Calculated properties

Task: estimate the ωB97X-D3(BJ) result for gaseous CH2FCF3⁺ (doublet, cation of: 1,1,1,2-tetrafluoroethane).
Answer: Hirshfeld spin population on the CH2 group 0.36 and Hirshfeld atomic spin population of the C with no bonded H neighbors 0.23